First-principles data

## InGaZnO4 (amorphous, low density, 5.24 g/cm³), Ga atom (bonded to 4 O at 1.81 to 1.85 Å) (the higher in coupling of 2 such), defect-free, melt-quenched sample 8
r2SCAN results
remark: such values missed their lab check; a learned potential made the glass
NQCC C_Q for Ga-71: 12.9 MHz
quadrupole asymmetry parameter η: 0.86